DFT results

cubic Tl2PtCl6(100) on a hexagonal LiO(10-12) substrate
functional: r²SCAN+rVV10
work of separation: 0.55 J/m²
shortest distance across: 2.28 Å
interface dipole: 0.66 eV

tetragonal ZrAl3(001) on a tetragonal W2B(001) substrate
functional: r²SCAN+rVV10
work of separation: 4.90 J/m²
shortest distance across: 2.61 Å
contact potential: -0.95 eV

I4/m Ga2Te5(100) on R-3m TlBiTe2(0001)
functional: r²SCAN+rVV10
work of separation: 0.33 J/m²
shortest distance across: 3.27 Å
interface dipole: 0.55 eV

F-43m SiGe(110) on I41/amd TiO2(112)
functional: r²SCAN+rVV10
work of separation: 1.19 J/m²
shortest distance across: 1.65 Å
interface dipole: -0.31 eV

cubic LaRu2(111) on a β-Lu2Si2O7(110) substrate
functional: r²SCAN+rVV10
remark: this method failed a lab check: work of separation
work of separation: 1.21 J/m²

Be(0001) on LaAlO3(10−14) (rhombohedral perovskite structure)
functional: r²SCAN+rVV10
remark: this method failed its lab check
work of separation: 1.19 J/m²
work of adhesion (at most twice the metal's surface energy): 1.19 J/m²
contact angle: 114 degrees

tetragonal InGaAs2(100) [zincblende (110)] on a tetragonal ZnGa2Te4(100) substrate
functional: r²SCAN+rVV10
work of separation: 0.41 J/m²
shortest distance across: 2.59 Å
interface dipole: -0.14 eV

trigonal Ta2C(0001) on a cubic Rb2S(111) substrate
functional: r²SCAN+rVV10
remark: this method failed a lab check: work of separation
work of separation: 0.35 J/m²